Simulation summary

ordered As2Te1.5Se1.5, nanosheet by HSE06@PBE -> calculated E_gap 1.58 eV
GaAl3P3As [R3m] by DFT-HSE06 -> calculated E_gap 2.04 eV
B2NP [Cm] by GFN1-xTB (tight binding) -> calculated E_gap 1.71 eV
(111)-oriented L12 Fe3Pd surface [Pm-3m], film 8.6 angstroms in thickness by WC -> calculated E_gap 0.00 eV